Computed values

[PBE] α-BiB3O6, +2.25% biaxial strain in the (100) plane: lowest ω_opt(Γ) (< 0 if imaginary) = 103.3 cm^-1
[HSE06] CuAu-I ordered InGaAs2 (P-4m2), at 4.5 GPa: calculated band gap = 1.1 eV; vs measured: Ga0.5In0.5As (alloy): band gap 0.8 eV (polycrystal, 100 K, direct, n = 5e16 to 2.5e18 cm-3, photoconductivity)